CoPa2MoO8 [I-4]
functional: r2SCAN+U
electron density-of-states effective mass: 13 m₀
300 K effective density of conduction-band states NC: 1.2e+21 cm⁻³
gap to the next-higher conduction band in the same spin channel: 0.00 eV
absolute energy difference between the majority- and minority-spin conduction band edges: 0.02 eV
effective hole mass: 6.3 m₀
m*_DOS,h: 7.6 m₀